Computed values

Within r²SCAN, the (10-10) surface of Ca4Pt3Ag (R-3m) (5.7 Å film) (remark: doubtful: the cells may differ in a second way, such as a distortion that only some of them made, so their differences needn't come from the stated change) is found to have an E_vac − EF of 2.88 eV. Within rev-vdW-DF2, Cu₆TaVTe₈ (No. 115) (remark: doubtful: it includes the strain energy of another functional's geometry) is found to have a formation enthalpy of -0.21 eV per atom. Within r2SCAN+rVV10+SOC, the (1 1 0) V₃Rh₂Pt surface (No. 123) (3.8 Å film) is found to have a D(E) averaged from about 0.2 eV below to about 0.2 eV above EF of 1.246 states/eV per atom. the (1 1 0) MgNiN surface (No. 123) (11.0 Å film) was studied in HSE, where its magnetic moment per atom equals 0.34 μB per atom. La₅As₄Bi (No. 139) was studied in GGA-PBEsol, where its V/N equals 29.9 Å3/atom. A neutral Se-on-Pt antisite (Se_Pt) (site 3 of 4) in Pt₂Se₃Te (No. 156) (36-atom cell) was studied in HSE06+D3(BJ), where its D(E) averaged from about 0.4 eV below to about 0.4 eV above EF equals 0.189 states/eV per atom. A free-standing 2D crystal of CrSeI (No. 59) (3 layers) was studied in r2SCAN+rVV10, where its average distance from each atom to its closest neighbor equals 2.592 angstrom, its thickness between the outermost atoms equals 23.42 angstrom and its average spacing between adjacent layers equals 8.697 angstrom. A F dopant on a N site (F_N) (site 2 of 2) in Al₈C₃N₄ (No. 166) (1 in 12) was studied in GGA-PBEsol, where its D(E) averaged from about 0.4 eV below to about 0.4 eV above EF equals 0.092 states/eV per atom. PuZn2 (Fd-3m) was studied in DFT-LDA, where its D(E) averaged from about 0.4 eV below to about 0.4 eV above EF equals 1.826 states/eV per atom, its spin polarization near EF equals 69.76 % and its largest atomic spin magnetic moment equals 5.090 μB. Within OFR2, SrNb₅O₈ (No. 83) is found to have a D(E) averaged from about 0.4 eV below to about 0.4 eV above EF of 0.189 states/eV per atom. An In dopant on a Zn site (In_Zn) (8-fold site) in Ru₉Zn₇Sb₈ (No. 225) (1 in 7) was studied in GGA-PBEsol, where its substitution energy E_sub equals 0.99 eV. Within PET-OMat-S (machine-learned potential), W₄Mo₃ (No. 160) (remark: without LO-TO splitting) is found to have a highest phonon wavenumber at q = 0 (without LO–TO splitting) of 225 cm^-1. Within HSE, vanadium tetraphosphide (VP₄) (No. 15) (remark: doubtful: it includes the strain energy of another functional's geometry) is found to have a formation enthalpy of -0.41 eV per atom. A Ga dopant on a Si site (Ga_Si) (next to 8 Fe and 2 Si) in Fe₅Si₃ (No. 140) (1 in 12) was studied in HSE (remark: doubtful: the cells may be in different spin or electronic states, so their differences needn't come from the stated change), where its D(E) averaged from about 0.4 eV below to about 0.4 eV above EF equals 0.277 states/eV per atom, its spin polarization near EF equals -10.91 %, its M_tot per cell equals 42.59 μB and its largest atomic spin magnetic moment equals 2.639 μB. A free-standing 2D crystal of SnPt₃S₈ (No. 10) (1 layer) was studied in HSE12s, where its calculated electronic band gap equals 2.39 eV. Fe substituting for Rh in V6RhGa (Pm-3) (1 in 4) was studied in GGA-PBEsol, where its substitution energy E_sub equals 0.47 eV.